Simulation summary

At the r²SCAN level, Rb2LaYTe4 in P2/m, no. 10 shows a directionally averaged hole effective mass (harmonic mean) of 0.450 mₑ.